Calculated properties

- Sn3PbGe4Si4 (space group Cm), -1% uniaxial strain along [010]: r2SCAN (remark: doubtful: the gap is so narrow that the bands may be crossed or inverted) calculated E_g^dir 0.051 eV
- Pd2Co3Si10 (space group R-3m): r2SCAN N(E) within ~0.4 eV of E_F 0.235 states/eV per atom
- PdPtGe (space group Amm2): PET-MAD-S 1.6 (machine-learned potential) Hill shear modulus 29.08 GPa, E_Hill 82.40 GPa, ν (Hill average) 0.417, speed of sound (longitudinal, polycrystalline) 3.881 km/s, isotropic aggregate V_S 1.467 km/s, θ_D from the mean sound velocity 199.5 K
- AgCuNiSn (space group F-43m): PBE formation energy 0.22 eV/atom